Computed values

Crystal  System  Functional  Remark  A$_{iso}$(¹¹⁵In) [MHz]  ¹¹⁵In hyperfine coupling tensor principal component (smallest in magnitude) [MHz]  Intermediate-magnitude principal value of the ¹¹⁵In hyperfine tensor [MHz]  A$_{max}$(¹¹⁵In) (hyperfine principal value of largest magnitude) [MHz]
non-crystalline InGaZnO$_{4}$  In atom (neighbours O at 2.06, 2.10, 2.10, 2.18 and 2.21 Å; nearest metal In at 3.17 Å; 4.57 Å from the defect) at an O vacancy (charge +1; the missing O was bonded to 2 In and 1 Ga; nearest metals In at 1.9 Å, In at 2.0 Å, Ga at 2.6 Å, Ga at 2.7 Å and In at 3.5 Å)  HSE06 on r2SCAN geometries  not checked against measurements; a learned potential made the glass; this method's Ga and In couplings were 30 to 70% too small in two measured radicals; the isotropic part lacks core polarization  27.3  26.6  26.7  28.6